Computed values

* LaCoGa₂ intermetallic (space group No. 63): DFT (r2SCAN) bare plasma frequency ωpl 3.64 eV, RMS Fermi velocity 4.17 ×10⁵ m/s, ρ0 × λ 16.5 ×10⁻¹⁶ Ω m², ωp,min 3.55 eV, plasma frequency along the direction where it is highest 3.70 eV, best-axis ρλ 15.3 ×10⁻¹⁶ Ω m²